Calculated properties

Compound; Space group; Theory; B0 [GPa]
CaPbCdO2Cl2; Cm; DFT-PBEsol; 44
Be2Zn2SeS3; C2; DFT-PBEsol; 83
KGeAs; P3m1; PET-OMat-S (machine-learned potential); 28
TiCrRu2Ir4; P4/mmm; PET-OMat-S (machine-learned potential); 275
NbZr2SiC4; P3m1; MACE-MPA-0 (machine-learned potential); 153
WRu2Ir; Ama2; DFT-PBEsol; 359
KYIn2I5Cl; P1; PET-OMAD-S (machine-learned potential); 11
PdAu2In; P4/mmm; PET-OMat-S (machine-learned potential); 123